Calculated properties

crystal; space group; theory; result
Ac1 Ba2 Np1 O6; P2₁/c; r2SCAN+U; "formation energy relative to the convex hull 7 meV atom⁻¹; ρ 7.65 g/cm^3"
In4 Se7 Sn1; Pmn2₁; r2SCAN+rVV10; "formation energy relative to the convex hull 32 meV atom⁻¹; cohesive energy of the solid 3.36 eV atom⁻¹; ρ 5.12 g/cm^3; ΔE_f with SOC -0.607 eV atom⁻¹"